Crystal  Symmetry  Case  Theory  Remark  Result
AsInPd5  P4/mmm  substitutional Pt impurity at the Pd site (12-fold site), site fraction 1/20  DFT (LDA)  -  N(E) within ~0.4 eV of EF 0.217 states/eV per atom
Pt2S3Se3Sn  Cm  2D form, N = 2 layers  SCAN  -  theoretical Eg 1.00 eV
fcc Cu  -  neutral Cu interstitial, relative to the pure elements, supercell of 27 atoms  EAM (force field)  -  defect formation energy 4.04 eV
AlInN4Sc2  Cm  neutral Al on the Sc site (site 1 of 2), relative to the pure elements, supercell of 32 atoms  DFT-PBE  -  defect formation energy 1.90 eV
half-Heusler NiSbSc(110)  F-43m  film thickness 8.5 Å  DFT-PBE  doubtful: it includes the strain energy of another functional's geometry  surface energy γ 1.36 J m⁻²
graphite (C)  P63/mmc  neutral vacancy (site 2 of 2), cell size N_atoms = 36  rev-vdW-DF2  doubtful: the moment doesn't fit the electron count, so bands are partly filled on this k-mesh  total magnetization of the cell 0.833 μ_B; maximum local spin moment 0.135 μ_B
MnNaP(100)  P4/nmm  film thickness 5.6 Å  DFT (LDA)  -  N(E) within ~0.2 eV of EF 0.615 states/eV per atom; spin polarization ratio near the Fermi energy -48.01 %; maximum local spin moment 2.840 μ_B
AlGa6InO12  P1  -  r²SCAN+D3(BJ)  -  theoretical Eg 2.84 eV